Relaxed structures from a DFT study of the reaction O-Sn(NMe2)3* + H2O → O-Sn(NMe2)2(OH)* + HNMe2 (co-reactant's ligand exchange; following O-H* + Sn(NMe2)4 → O-Sn(NMe2)3* + HNMe2; the grafted Sn is bonded to one O and one OH of the surface) on hydroxylated β-Ga2O3(010), with 5.8 terminal OH and 5.8 bridging OH per nm²

They can include metastable forms and reference structures, such as a clean host or a free molecule. Learned potentials proposed many of the starting structures, and made any amorphous part.

A slab (C6Ga48H49N3O88Sn), relaxed in r2SCAN+rVV10 with the first 64 atoms held:
195
Lattice="11.595 0 0 -2.9132 11.8541 0 0 0 27.5" pbc="T T F"
H 0.086 2.013 6
H 5.876 2.017 6.003
H 3.481 5.823 6.08
H 9.279 5.826 6.08
H 0.776 6.104 6.14
H 6.575 6.106 6.142
H 3.143 9.469 6.338
H 8.938 9.467 6.337
O 2.661 6.245 6.366
O 8.458 6.245 6.366
O -0.102 5.953 6.536
O 5.697 5.956 6.538
O 2.764 10.25 6.752
O 8.56 10.249 6.75
O -0.211 1.915 6.909
O 5.583 1.913 6.912
H -0.789 7.461 7.334
H 5.008 7.463 7.335
H 4.661 0.448 7.402
H 10.461 0.448 7.402
H -1.98 11.414 7.382
H 3.818 11.414 7.382
H 4.384 3.201 7.571
H 10.173 3.206 7.567
Ga 0.117 4.928 8.009
Ga 5.914 4.929 8.009
Ga 2.827 6.977 7.999
Ga 8.624 6.977 8
O 1.466 0.061 8.066
O 7.262 0.062 8.067
O -1.32 7.886 8.054
O 4.476 7.888 8.054
O 1.3 11.826 8.138
O 7.098 11.827 8.137
O 1.547 3.789 8.156
O 7.344 3.789 8.156
O 4.306 3.982 8.152
O 10.102 3.982 8.155
O 1.374 8.075 8.206
O 7.172 8.075 8.206
Ga 1.709 9.922 8.244
Ga 7.506 9.922 8.244
Ga 1.116 1.959 8.26
Ga 6.912 1.959 8.261
Ga 2.921 4.041 9.534
Ga 8.717 4.042 9.535
Ga 4.236 1.048 9.644
Ga 10.034 1.049 9.644
O 2.686 2.036 9.598
O 8.483 2.036 9.598
O 0.06 5.902 9.586
O 5.857 5.903 9.587
O 2.857 5.961 9.554
O 8.654 5.961 9.554
Ga -0.03 7.827 9.558
Ga 5.768 7.827 9.558
O 0.17 9.834 9.603
O 5.967 9.835 9.604
Ga -1.381 10.825 9.586
Ga 4.416 10.825 9.586
O 2.834 9.941 9.747
O 8.632 9.941 9.747
O 0.026 1.931 9.768
O 5.823 1.93 9.769
O 4.156 3.98 11.044
O -1.289 7.877 11.044
O 1.54 3.848 11.122
O 7.342 3.862 11.145
O 9.938 3.987 11.069
Ga -0.04 4.838 11.069
Ga 5.764 4.855 11.093
Ga 2.91 7.006 11.067
Ga 8.693 7.003 11.073
O 4.518 7.877 11.06
O 1.333 8.008 11.141
O 7.127 8.009 11.144
O 4.394 11.825 11.147
O 4.277 0.043 11.181
O 10.064 0.043 11.182
Ga 1.325 1.87 11.214
Ga 7.127 1.886 11.211
Ga 1.547 9.987 11.205
Ga 7.347 9.982 11.211
O -1.4 11.815 11.152
Ga 2.979 4.038 12.546
O 2.771 2.055 12.642
Ga 8.78 4.068 12.609
O 0.04 5.887 12.582
O 5.843 5.894 12.613
O 2.824 5.953 12.575
O 8.619 5.984 12.608
Ga -0.12 7.805 12.564
Ga 5.678 7.81 12.619
O 0.096 9.798 12.638
O 5.893 9.798 12.646
Ga 4.353 1.076 12.708
Ga 10.136 1.065 12.717
O 0.153 1.926 12.726
O 5.961 1.946 12.73
O 8.562 2.074 12.66
O 2.713 9.941 12.736
O 8.509 9.935 12.737
Ga -1.479 10.805 12.698
Ga 4.327 10.806 12.686
O 4.292 3.964 13.998
O -1.377 7.871 14.045
O 1.594 3.861 14.131
O 9.999 4.01 14.093
Ga 0.019 4.838 14.085
Ga 2.844 6.949 14.115
Ga 8.615 7.008 14.133
O 4.424 7.848 14.073
O 10.055 0.023 14.229
O 4.272 0.05 14.233
Ga 1.398 1.889 14.237
Ga 7.222 1.92 14.209
O 7.401 3.937 14.229
Ga 5.841 4.922 14.171
O 1.293 7.964 14.166
O 7.059 7.974 14.192
Ga 7.22 9.948 14.22
Ga 1.444 9.977 14.2
O -1.419 11.835 14.239
O 4.37 11.839 14.215
Ga 3.165 3.986 15.466
Ga -0.193 7.855 15.512
O 8.566 2.128 15.636
O 2.803 2.164 15.642
O 2.754 5.798 15.584
O 0.094 5.945 15.556
O 0.069 9.729 15.561
O 5.807 9.742 15.615
O 0.055 1.924 15.656
O 5.907 1.931 15.689
Ga 8.86 4.006 15.688
O 5.772 5.957 15.691
O 8.697 5.97 15.703
Ga 5.469 7.884 15.734
O 8.543 9.945 15.696
Ga 10.02 1.026 15.778
Ga 4.252 1.057 15.784
O 2.711 9.959 15.773
Ga -1.388 10.808 15.776
Ga 4.376 10.849 15.767
H -0.12 2.778 16.121
H -0.288 5.451 16.314
H 3.2 6.445 16.266
H 9.342 6.391 16.311
H 6.476 1.568 16.397
H 8.016 10.343 16.424
H 2.155 10.435 16.441
H 3.235 8.37 16.675
O 10.454 3.983 16.773
O 3.839 7.616 16.76
O 4.354 4.079 17.007
O -1.013 7.573 17.143
H 8.297 7.78 17.112
O 4.414 0.048 17.291
O 10.178 0.024 17.286
O 4.375 11.817 17.312
O -1.224 11.484 17.444
H -1.207 8.388 17.616
H 0.6 11.731 17.631
H 0.915 0.147 17.696
H 10.329 3.826 17.71
Sn 5.817 5.519 17.665
H 3.514 11.727 17.749
H 6.383 11.738 17.663
H 4.076 3.579 17.784
N 7.564 4.317 17.815
N 6.289 7.647 17.753
C 7.673 8.084 17.938
H 6.301 2.618 17.975
H 7.689 9.177 17.992
H 9.084 5.768 18.24
H 8.001 2.31 18.328
C 7.188 3.032 18.446
H 2.881 5.464 18.496
H 5.421 9.416 18.5
C 8.526 4.976 18.731
C 5.51 8.361 18.785
H 8.104 7.717 18.877
H 4.513 7.952 18.893
H 9.234 4.231 19.112
N 4.764 5.216 19.43
H 6.972 3.151 19.515
C 3.351 5.567 19.474
H 8.046 5.396 19.622
H 6.033 8.318 19.747
H 3.173 6.598 19.815
H 2.831 4.901 20.177
H 6.427 5.185 20.728
C 5.378 5.482 20.716
H 5.315 6.536 21.027
H 4.871 4.889 21.489

A slab (C6Ga48H51N3O89Sn), relaxed in r2SCAN+rVV10 with the first 64 atoms held:
198
Lattice="11.595 0 0 -2.9132 11.8541 0 0 0 27.5" pbc="T T F"
H 0.086 2.013 6
H 5.876 2.017 6.003
H 3.481 5.823 6.08
H 9.279 5.826 6.08
H 0.776 6.104 6.14
H 6.575 6.106 6.142
H 3.143 9.469 6.338
H 8.938 9.467 6.337
O 2.661 6.245 6.366
O 8.458 6.245 6.366
O -0.102 5.953 6.536
O 5.697 5.956 6.538
O 2.764 10.25 6.752
O 8.56 10.249 6.75
O -0.211 1.915 6.909
O 5.583 1.913 6.912
H -0.789 7.461 7.334
H 5.008 7.463 7.335
H 4.661 0.448 7.402
H 10.461 0.448 7.402
H -1.98 11.414 7.382
H 3.818 11.414 7.382
H 4.384 3.201 7.571
H 10.173 3.206 7.567
Ga 0.117 4.928 8.009
Ga 5.914 4.929 8.009
Ga 2.827 6.977 7.999
Ga 8.624 6.977 8
O 1.466 0.061 8.066
O 7.262 0.062 8.067
O -1.32 7.886 8.054
O 4.476 7.888 8.054
O 1.3 11.826 8.138
O 7.098 11.827 8.137
O 1.547 3.789 8.156
O 7.344 3.789 8.156
O 4.306 3.982 8.152
O 10.102 3.982 8.155
O 1.374 8.075 8.206
O 7.172 8.075 8.206
Ga 1.709 9.922 8.244
Ga 7.506 9.922 8.244
Ga 1.116 1.959 8.26
Ga 6.912 1.959 8.261
Ga 2.921 4.041 9.534
Ga 8.717 4.042 9.535
Ga 4.236 1.048 9.644
Ga 10.034 1.049 9.644
O 2.686 2.036 9.598
O 8.483 2.036 9.598
O 0.06 5.902 9.586
O 5.857 5.903 9.587
O 2.857 5.961 9.554
O 8.654 5.961 9.554
Ga -0.03 7.827 9.558
Ga 5.768 7.827 9.558
O 0.17 9.834 9.603
O 5.967 9.835 9.604
Ga -1.381 10.825 9.586
Ga 4.416 10.825 9.586
O 2.834 9.941 9.747
O 8.632 9.941 9.747
O 0.026 1.931 9.768
O 5.823 1.93 9.769
O -1.288 7.875 11.048
O 1.54 3.857 11.129
O 7.33 3.859 11.145
O 4.132 3.993 11.076
O 9.925 3.984 11.075
Ga -0.048 4.828 11.067
Ga 5.749 4.845 11.084
Ga 2.905 6.993 11.078
Ga 8.7 6.997 11.073
O 4.511 7.878 11.051
O 1.332 7.998 11.13
O 7.131 8.006 11.135
O -1.393 11.821 11.148
O 4.395 11.829 11.142
O 4.284 0.042 11.184
O 10.07 0.047 11.184
Ga 1.333 1.881 11.219
Ga 7.119 1.889 11.218
Ga 1.552 9.983 11.2
Ga 7.355 9.99 11.205
O 2.769 2.055 12.645
Ga 2.953 4.056 12.613
Ga 8.757 4.059 12.623
O 0.024 5.869 12.583
O 5.824 5.889 12.6
O 2.83 5.99 12.618
O 8.6 5.978 12.603
Ga -0.096 7.784 12.555
Ga 5.697 7.807 12.563
O 0.111 9.781 12.631
O 5.915 9.795 12.629
Ga 4.345 1.075 12.715
Ga 10.146 1.084 12.712
O 0.161 1.941 12.731
O 5.947 1.959 12.747
O 8.558 2.066 12.653
O 2.742 9.902 12.708
O 8.537 9.931 12.72
Ga -1.45 10.806 12.689
Ga 4.341 10.797 12.668
O 1.574 3.885 14.145
O 9.941 4.045 14.118
O 4.158 4.057 14.116
Ga -0.02 4.815 14.091
Ga 5.785 4.86 14.129
Ga 8.666 6.96 14.142
O -1.327 7.819 14.062
O 4.485 7.883 14.087
O 1.321 7.956 14.147
O 4.302 0 14.21
O 10.074 0.039 14.221
Ga 7.232 1.906 14.214
O 7.361 3.901 14.231
Ga 2.898 6.992 14.153
O 7.135 7.987 14.152
Ga 1.479 9.947 14.181
Ga 7.278 9.992 14.194
O -1.418 11.817 14.237
O 4.369 11.821 14.199
Ga 1.41 1.89 14.253
Ga -0.14 7.843 15.51
Ga 5.729 7.844 15.514
O 2.824 2.091 15.581
O 8.553 2.108 15.626
O 0.182 5.924 15.568
O 5.94 5.953 15.588
O 0.1 9.713 15.557
O 5.873 9.741 15.566
O 0.049 1.936 15.652
O 5.885 1.86 15.734
Ga 3.005 4.007 15.687
O 8.747 6.017 15.744
O 2.788 9.812 15.701
O 8.569 9.903 15.709
Ga 4.396 10.785 15.723
Ga 4.207 0.949 15.79
Ga 10.024 1.036 15.786
Ga 8.822 4.007 15.783
O 3.077 6.062 15.752
Ga -1.366 10.789 15.771
H -0.192 2.793 16.114
H 0.713 5.419 16.239
H 9.42 6.441 16.32
H 6.462 1.398 16.39
H 5.196 3.192 16.445
H 2.236 10.178 16.426
H 8.039 10.332 16.422
H 2.503 6.422 16.463
O 4.606 3.877 16.845
O 10.349 3.755 16.876
O 1.715 4.298 17.056
H -0.85 4.574 17.18
O -0.976 7.6 17.169
O 4.334 11.796 17.246
O 1.524 11.791 17.279
O 7.266 11.828 17.255
H 1.371 3.455 17.37
O -1.224 11.442 17.448
Sn 5.768 5.416 17.543
N 5.789 7.634 17.542
H 7.893 7.905 17.464
H -1.245 8.44 17.56
H 0.906 0.088 17.705
N 7.631 4.352 17.691
H 0.644 11.633 17.667
H 3.477 11.661 17.684
H 6.39 11.731 17.657
H 6.569 2.513 17.944
H 3.696 7.863 17.853
H 6.965 9.343 17.917
O 1.62 6.85 18.01
H 0.675 7.092 17.958
C 7.035 8.259 18.035
H 1.634 5.877 18.09
H 4.672 9.344 18.051
H 8.837 6.062 18.172
C 4.639 8.263 18.221
H 8.272 2.475 18.41
C 7.364 3.083 18.41
C 8.495 5.132 18.618
H 3.573 3.693 18.909
H 9.367 4.533 18.884
H 7.199 8.044 19.095
H 4.675 8.096 19.299
H 7.069 3.28 19.448
N 4.864 5.288 19.367
H 7.957 5.363 19.545
C 4.048 4.157 19.767
H 6.103 6.76 20.235
H 4.626 3.388 20.306
H 3.259 4.507 20.447
C 5.445 5.94 20.521
H 6.035 5.246 21.143
H 4.657 6.358 21.165

A slab (C6Ga48H51N3O89Sn), relaxed in r2SCAN+rVV10 with the first 64 atoms held:
198
Lattice="11.595 0 0 -2.9132 11.8541 0 0 0 27.5" pbc="T T F"
H 0.086 2.013 6
H 5.876 2.017 6.003
H 3.481 5.823 6.08
H 9.279 5.826 6.08
H 0.776 6.104 6.14
H 6.575 6.106 6.142
H 3.143 9.469 6.338
H 8.938 9.467 6.337
O 2.661 6.245 6.366
O 8.458 6.245 6.366
O -0.102 5.953 6.536
O 5.697 5.956 6.538
O 2.764 10.25 6.752
O 8.56 10.249 6.75
O -0.211 1.915 6.909
O 5.583 1.913 6.912
H -0.789 7.461 7.334
H 5.008 7.463 7.335
H 4.661 0.448 7.402
H 10.461 0.448 7.402
H -1.98 11.414 7.382
H 3.818 11.414 7.382
H 4.384 3.201 7.571
H 10.173 3.206 7.567
Ga 0.117 4.928 8.009
Ga 5.914 4.929 8.009
Ga 2.827 6.977 7.999
Ga 8.624 6.977 8
O 1.466 0.061 8.066
O 7.262 0.062 8.067
O -1.32 7.886 8.054
O 4.476 7.888 8.054
O 1.3 11.826 8.138
O 7.098 11.827 8.137
O 1.547 3.789 8.156
O 7.344 3.789 8.156
O 4.306 3.982 8.152
O 10.102 3.982 8.155
O 1.374 8.075 8.206
O 7.172 8.075 8.206
Ga 1.709 9.922 8.244
Ga 7.506 9.922 8.244
Ga 1.116 1.959 8.26
Ga 6.912 1.959 8.261
Ga 2.921 4.041 9.534
Ga 8.717 4.042 9.535
Ga 4.236 1.048 9.644
Ga 10.034 1.049 9.644
O 2.686 2.036 9.598
O 8.483 2.036 9.598
O 0.06 5.902 9.586
O 5.857 5.903 9.587
O 2.857 5.961 9.554
O 8.654 5.961 9.554
Ga -0.03 7.827 9.558
Ga 5.768 7.827 9.558
O 0.17 9.834 9.603
O 5.967 9.835 9.604
Ga -1.381 10.825 9.586
Ga 4.416 10.825 9.586
O 2.834 9.941 9.747
O 8.632 9.941 9.747
O 0.026 1.931 9.768
O 5.823 1.93 9.769
O -1.289 7.878 11.039
O 1.541 3.856 11.13
O 4.136 3.996 11.08
O 9.926 3.985 11.078
Ga -0.046 4.828 11.068
Ga 5.75 4.859 11.104
Ga 2.907 7 11.063
Ga 8.696 7.008 11.06
O 4.515 7.879 11.06
O 1.331 7.998 11.123
O 7.125 8.008 11.139
O -1.397 11.82 11.146
O 4.394 11.833 11.142
O 4.288 0.043 11.183
O 10.062 0.048 11.184
Ga 1.333 1.882 11.216
Ga 7.116 1.896 11.219
O 7.328 3.864 11.15
Ga 1.55 9.986 11.198
Ga 7.347 9.989 11.203
Ga -0.097 7.787 12.545
O 2.772 2.053 12.638
Ga 2.96 4.054 12.619
Ga 8.76 4.07 12.629
O 0.03 5.87 12.587
O 5.813 5.894 12.636
O 2.837 5.987 12.591
O 8.591 5.982 12.581
Ga 5.687 7.811 12.589
O 0.111 9.787 12.617
O 5.905 9.796 12.638
Ga 4.349 1.075 12.716
Ga 10.143 1.086 12.71
O 0.158 1.941 12.727
O 8.559 2.081 12.663
O 2.746 9.882 12.706
O 8.521 9.935 12.72
Ga -1.459 10.796 12.681
Ga 4.332 10.802 12.667
O 5.954 1.953 12.752
O -1.365 7.871 14.008
O 4.174 4.024 14.122
O 9.934 4.084 14.135
Ga -0.009 4.814 14.092
Ga 2.887 7.017 14.103
Ga 8.652 6.977 14.105
O 4.478 7.88 14.139
O 1.283 7.95 14.132
O 10.08 0.054 14.227
Ga 1.421 1.877 14.235
Ga 7.243 1.92 14.22
O 1.57 3.863 14.157
Ga 5.771 4.891 14.193
O 7.109 7.984 14.159
Ga 1.469 9.932 14.173
Ga 7.266 10.002 14.197
O -1.423 11.81 14.224
O 1.403 11.832 14.196
O 4.385 11.822 14.199
O 7.346 3.927 14.254
O 2.853 2.031 15.547
Ga -0.233 7.874 15.494
O 8.578 2.147 15.624
O 0.185 5.962 15.589
O 2.761 5.977 15.628
Ga 5.76 7.842 15.572
O 0.088 9.721 15.557
O 5.88 9.743 15.585
O 5.921 1.809 15.729
O 0.081 1.939 15.663
Ga 3.065 3.922 15.699
O 5.772 5.956 15.692
O 8.681 6.059 15.704
O 2.781 9.808 15.703
O 8.56 9.922 15.704
Ga 4.394 10.774 15.714
Ga 4.245 0.913 15.783
Ga 10.037 1.071 15.779
Ga 8.782 4.064 15.808
H 1.783 5.946 15.812
Ga -1.374 10.807 15.771
H -0.062 2.809 16.114
H -0.261 5.406 16.297
H 9.283 6.545 16.322
H 6.499 1.335 16.382
H 2.228 10.198 16.419
H 8.03 10.348 16.416
H 5.309 3.155 16.478
O 10.495 4.046 16.718
O 4.687 3.798 16.89
O -1.169 7.601 17.07
O 1.96 4.099 17.228
H 3.234 6.354 17.21
O 4.344 11.8 17.231
O 10.19 0.026 17.263
O 1.535 11.758 17.279
O -1.229 11.462 17.446
H 7.994 7.737 17.497
H -1.403 8.424 17.512
H 1.896 3.216 17.608
N 7.687 4.345 17.649
N 5.878 7.675 17.619
H 6.394 11.757 17.643
H 0.891 0.091 17.705
H 10.509 4.02 17.677
Sn 5.69 5.415 17.707
H 0.651 11.611 17.661
H 3.505 11.651 17.696
H 6.688 2.466 17.88
H 3.853 8.301 17.873
H 2.934 5.128 18.008
H 7.228 9.263 17.963
O 3.516 5.962 18.067
C 7.188 8.177 18.08
H 8.994 5.988 18.15
H 5.08 9.546 18.155
H 8.405 2.442 18.255
C 7.49 3.038 18.33
C 4.84 8.487 18.29
C 8.537 5.113 18.601
H 9.337 4.476 18.995
H 7.35 7.951 19.139
H 4.736 3.061 19.348
H 7.248 3.197 19.381
H 4.8 8.282 19.36
H 7.946 5.403 19.475
N 5.604 4.947 19.739
C 4.653 3.89 20.05
H 3.603 4.228 20.05
H 6.167 6.83 20.496
C 5.435 6.04 20.676
H 4.429 6.489 20.657
H 4.865 3.505 21.057
H 5.604 5.67 21.696

A slab (C6Ga48H49N3O88Sn), relaxed in r2SCAN+rVV10 with the first 64 atoms held:
195
Lattice="11.595 0 0 -2.9132 11.8541 0 0 0 27.5" pbc="T T F"
H 0.086 2.013 6
H 5.876 2.017 6.003
H 3.481 5.823 6.08
H 9.279 5.826 6.08
H 0.776 6.104 6.14
H 6.575 6.106 6.142
H 3.143 9.469 6.338
H 8.938 9.467 6.337
O 2.661 6.245 6.366
O 8.458 6.245 6.366
O -0.102 5.953 6.536
O 5.697 5.956 6.538
O 2.764 10.25 6.752
O 8.56 10.249 6.75
O -0.211 1.915 6.909
O 5.583 1.913 6.912
H -0.789 7.461 7.334
H 5.008 7.463 7.335
H 4.661 0.448 7.402
H 10.461 0.448 7.402
H -1.98 11.414 7.382
H 3.818 11.414 7.382
H 4.384 3.201 7.571
H 10.173 3.206 7.567
Ga 0.117 4.928 8.009
Ga 5.914 4.929 8.009
Ga 2.827 6.977 7.999
Ga 8.624 6.977 8
O 1.466 0.061 8.066
O 7.262 0.062 8.067
O -1.32 7.886 8.054
O 4.476 7.888 8.054
O 1.3 11.826 8.138
O 7.098 11.827 8.137
O 1.547 3.789 8.156
O 7.344 3.789 8.156
O 4.306 3.982 8.152
O 10.102 3.982 8.155
O 1.374 8.075 8.206
O 7.172 8.075 8.206
Ga 1.709 9.922 8.244
Ga 7.506 9.922 8.244
Ga 1.116 1.959 8.26
Ga 6.912 1.959 8.261
Ga 2.921 4.041 9.534
Ga 8.717 4.042 9.535
Ga 4.236 1.048 9.644
Ga 10.034 1.049 9.644
O 2.686 2.036 9.598
O 8.483 2.036 9.598
O 0.06 5.902 9.586
O 5.857 5.903 9.587
O 2.857 5.961 9.554
O 8.654 5.961 9.554
Ga -0.03 7.827 9.558
Ga 5.768 7.827 9.558
O 0.17 9.834 9.603
O 5.967 9.835 9.604
Ga -1.381 10.825 9.586
Ga 4.416 10.825 9.586
O 2.834 9.941 9.747
O 8.632 9.941 9.747
O 0.026 1.931 9.768
O 5.823 1.93 9.769
O -1.288 7.875 11.047
O 4.51 7.88 11.049
O 1.54 3.857 11.129
O 7.331 3.858 11.144
O 4.132 3.992 11.075
O 9.927 3.986 11.076
Ga -0.047 4.832 11.073
Ga 5.75 4.844 11.082
Ga 2.905 6.994 11.076
Ga 8.699 6.998 11.071
O 1.332 7.999 11.13
O 7.131 8.007 11.135
O -1.395 11.82 11.148
O 4.395 11.831 11.142
O 4.284 0.042 11.183
O 10.069 0.047 11.183
Ga 1.333 1.88 11.218
Ga 7.12 1.891 11.217
Ga 1.551 9.983 11.2
Ga 7.354 9.991 11.205
O 2.768 2.052 12.645
Ga 2.952 4.054 12.609
Ga 8.765 4.062 12.626
O 0.029 5.871 12.59
O 5.82 5.891 12.598
O 2.831 5.989 12.616
O 8.594 5.977 12.598
Ga -0.099 7.786 12.556
Ga 5.696 7.809 12.561
O 0.107 9.783 12.631
O 5.912 9.798 12.63
Ga 4.346 1.073 12.715
Ga 10.146 1.08 12.713
O 0.161 1.936 12.731
O 5.949 1.955 12.748
O 8.562 2.07 12.656
O 2.739 9.904 12.711
O 8.531 9.935 12.723
Ga -1.454 10.806 12.69
Ga 4.337 10.8 12.669
O -1.339 7.819 14.047
O 1.578 3.884 14.141
O 4.166 4.042 14.107
O 9.953 4.062 14.124
Ga -0.008 4.838 14.115
Ga 5.788 4.857 14.122
Ga 2.884 7.005 14.142
Ga 8.656 6.956 14.139
O 4.476 7.885 14.08
O 1.309 7.962 14.144
O 10.071 0.043 14.226
Ga 7.238 1.912 14.214
O 7.366 3.904 14.224
O 7.126 7.988 14.151
Ga 1.468 9.941 14.183
Ga 7.273 9.994 14.198
O -1.421 11.814 14.24
O 1.385 11.849 14.21
O 4.37 11.825 14.201
Ga 1.406 1.887 14.25
Ga -0.187 7.842 15.522
Ga 5.714 7.84 15.507
O 2.82 2.082 15.584
O 8.556 2.123 15.629
O 5.931 5.95 15.585
O 0.248 5.954 15.585
O 0.09 9.706 15.567
O 5.863 9.736 15.567
O 0.051 1.939 15.656
O 5.886 1.857 15.734
Ga 3.013 3.986 15.67
O 8.734 6.017 15.736
O 3.121 6.079 15.747
O 2.778 9.819 15.709
O 8.556 9.913 15.719
Ga 4.391 10.786 15.721
Ga 4.207 0.944 15.788
Ga 10.022 1.046 15.788
Ga 8.836 4.024 15.786
Ga -1.375 10.788 15.777
H -0.164 2.796 16.124
H 0.709 5.398 16.292
H 9.361 6.497 16.337
H 6.465 1.399 16.391
H 5.201 3.18 16.439
H 2.42 6.249 16.386
H 2.225 10.212 16.422
H 8.026 10.347 16.428
O 4.605 3.862 16.84
O 10.364 3.785 16.877
O 1.731 4.397 17.006
O -1.127 7.574 17.102
H -0.886 4.606 17.235
O 1.525 11.784 17.278
O 4.334 11.789 17.251
O 7.254 11.837 17.257
H 1.373 3.615 17.435
O -1.217 11.459 17.445
Sn 5.757 5.405 17.536
N 5.733 7.625 17.538
H 7.831 7.932 17.503
H -1.385 8.399 17.525
H 0.93 0.135 17.693
N 7.626 4.358 17.697
H 0.642 11.629 17.661
H 3.472 11.666 17.683
H 6.375 11.745 17.654
H 3.638 7.804 17.784
H 6.572 2.514 17.948
H 6.873 9.36 17.921
H 4.562 9.303 18.047
C 6.955 8.279 18.054
H 8.831 6.071 18.175
C 4.556 8.218 18.199
H 8.276 2.484 18.411
C 7.366 3.088 18.414
C 8.483 5.145 18.625
H 3.543 3.693 18.899
H 9.352 4.547 18.902
H 7.102 8.076 19.118
H 4.563 8.027 19.273
N 4.842 5.28 19.362
H 7.072 3.28 19.453
H 7.94 5.381 19.547
C 4.049 4.129 19.755
H 4.649 3.344 20.245
H 6.078 6.748 20.241
H 3.284 4.452 20.474
C 5.441 5.909 20.52
H 6.057 5.211 21.113
H 4.662 6.296 21.193

A slab (C4Ga48H44N2O89Sn), relaxed in r2SCAN+rVV10 with the first 64 atoms held:
188
Lattice="11.595 0 0 -2.9132 11.8541 0 0 0 27.5" pbc="T T F"
H 0.086 2.013 6
H 5.876 2.017 6.003
H 3.481 5.823 6.08
H 9.279 5.826 6.08
H 0.776 6.104 6.14
H 6.575 6.106 6.142
H 3.143 9.469 6.338
H 8.938 9.467 6.337
O 2.661 6.245 6.366
O 8.458 6.245 6.366
O -0.102 5.953 6.536
O 5.697 5.956 6.538
O 2.764 10.25 6.752
O 8.56 10.249 6.75
O -0.211 1.915 6.909
O 5.583 1.913 6.912
H -0.789 7.461 7.334
H 5.008 7.463 7.335
H 4.661 0.448 7.402
H 10.461 0.448 7.402
H -1.98 11.414 7.382
H 3.818 11.414 7.382
H 4.384 3.201 7.571
H 10.173 3.206 7.567
Ga 0.117 4.928 8.009
Ga 5.914 4.929 8.009
Ga 2.827 6.977 7.999
Ga 8.624 6.977 8
O 1.466 0.061 8.066
O 7.262 0.062 8.067
O -1.32 7.886 8.054
O 4.476 7.888 8.054
O 1.3 11.826 8.138
O 7.098 11.827 8.137
O 1.547 3.789 8.156
O 7.344 3.789 8.156
O 4.306 3.982 8.152
O 10.102 3.982 8.155
O 1.374 8.075 8.206
O 7.172 8.075 8.206
Ga 1.709 9.922 8.244
Ga 7.506 9.922 8.244
Ga 1.116 1.959 8.26
Ga 6.912 1.959 8.261
Ga 2.921 4.041 9.534
Ga 8.717 4.042 9.535
Ga 4.236 1.048 9.644
Ga 10.034 1.049 9.644
O 2.686 2.036 9.598
O 8.483 2.036 9.598
O 0.06 5.902 9.586
O 5.857 5.903 9.587
O 2.857 5.961 9.554
O 8.654 5.961 9.554
Ga -0.03 7.827 9.558
Ga 5.768 7.827 9.558
O 0.17 9.834 9.603
O 5.967 9.835 9.604
Ga -1.381 10.825 9.586
Ga 4.416 10.825 9.586
O 2.834 9.941 9.747
O 8.632 9.941 9.747
O 0.026 1.931 9.768
O 5.823 1.93 9.769
O 4.148 3.992 11.049
O -1.283 7.876 11.043
O 1.542 3.855 11.125
O 7.333 3.861 11.139
O 9.934 3.982 11.072
Ga -0.046 4.836 11.073
Ga 5.761 4.857 11.09
Ga 2.906 6.985 11.09
Ga 8.695 7.013 11.06
O 4.505 7.881 11.061
O 1.336 7.996 11.138
O 7.124 8.015 11.138
O 4.396 11.826 11.143
O 4.282 0.04 11.183
O 10.067 0.045 11.182
Ga 1.331 1.87 11.214
Ga 7.122 1.889 11.216
Ga 1.555 9.983 11.206
Ga 7.347 9.988 11.204
O -1.397 11.813 11.152
O 2.767 2.044 12.637
O 8.559 2.071 12.648
Ga 2.967 4.04 12.556
Ga 8.771 4.064 12.617
O 0.047 5.872 12.593
O 5.827 5.916 12.602
O 2.851 5.969 12.63
O 8.613 5.984 12.581
Ga -0.092 7.79 12.556
Ga 5.661 7.826 12.594
O 0.118 9.786 12.636
O 5.895 9.801 12.642
Ga 4.346 1.062 12.722
Ga 10.138 1.088 12.705
O 0.157 1.94 12.725
O 5.957 1.923 12.742
O 2.733 9.908 12.728
O 8.519 9.945 12.726
Ga -1.454 10.796 12.696
Ga 4.325 10.813 12.681
O 4.281 3.941 13.982
O -1.348 7.888 14.015
O 1.595 3.859 14.146
O 9.972 4.045 14.117
Ga 0.012 4.835 14.114
Ga 5.825 4.907 14.138
Ga 8.669 7.003 14.095
O 7.112 7.996 14.144
O 4.283 0 14.229
O 10.08 0.066 14.227
Ga 1.39 1.881 14.239
Ga 7.217 1.914 14.219
O 7.378 3.924 14.166
Ga 2.88 6.942 14.201
O 1.309 7.926 14.181
O 4.456 7.863 14.163
Ga 1.472 9.929 14.205
Ga 7.258 10.017 14.198
O -1.429 11.818 14.243
O 4.366 11.83 14.216
Ga 3.181 3.931 15.481
Ga -0.212 7.834 15.52
O 2.801 2.102 15.598
O 8.544 2.14 15.614
O 2.81 5.771 15.648
O 0.098 5.929 15.607
O 5.748 5.954 15.632
Ga 5.796 7.857 15.561
O 0.084 9.703 15.567
O 5.861 9.761 15.57
O 0.037 1.973 15.665
Ga 8.769 4.062 15.708
O 8.67 6.048 15.668
O 2.771 9.839 15.742
O 8.54 9.927 15.716
Ga 4.386 10.801 15.746
Ga 4.207 0.948 15.809
Ga 10.003 1.073 15.784
O 5.872 1.873 15.751
Ga -1.38 10.779 15.777
H -0.091 2.796 16.184
H -0.384 5.442 16.322
H 9.263 6.502 16.318
H 6.454 1.437 16.421
H 2.212 10.245 16.444
H 8.011 10.374 16.42
H 5.155 3.175 16.581
H 3.032 6.077 16.608
O 4.493 3.824 16.916
O 10.315 4.048 16.852
O 7.365 4.274 17.133
O -1.18 7.585 17.079
O 10.181 0.015 17.251
O 1.508 11.782 17.291
O 4.341 11.836 17.259
O -1.219 11.475 17.433
H -1.451 8.403 17.506
Sn 5.583 5.474 17.627
N 6.022 7.663 17.571
H 0.932 0.156 17.683
H 7.409 3.514 17.725
H 8.101 7.273 17.688
H 0.62 11.631 17.669
H 3.501 11.688 17.721
H 6.396 11.761 17.659
H 10.108 4.103 17.789
H 4.094 8.529 17.826
O 3.609 6.044 17.936
H 7.653 8.965 17.974
C 7.357 7.924 18.136
C 5.08 8.534 18.294
H 5.451 9.563 18.285
H 3.463 6.71 18.608
H 7.333 7.744 19.216
H 4.988 8.216 19.34
N 5.913 5.141 19.622
H 7.997 5.457 19.582
H 3.938 4.463 19.872
H 7.541 3.792 19.988
H 5.156 3.203 20.135
C 7.252 4.853 20.099
C 4.936 4.275 20.267
H 7.316 5.082 21.171
H 4.922 4.475 21.346
